Q: What does ωB97M-V//ωB97X-D3(BJ) give for the gas-phase addition WO2Cl2 + NH3 → WO(NH2)(OH)Cl2 (remark: not checked against measurements)?
A: The enthalpy of the singlet transition state relative to the separated reactants at 298 K is 68.3 kJ mol⁻¹.